Calculated properties

Formula, System, Theory, Remark, C_Q(¹⁷O) [MHz]
reduced-density amorphous InGaZnO4 (ρ = 5.53 g cm⁻³), "O atom (bonded to 1 In, 1 Ga and 1 Zn at 1.83 to 2.06 Å), sample 4, generated by quenching, no defect introduced", LAK on r2SCAN geometries, such values missed their lab check; a learned potential made the glass, 5.81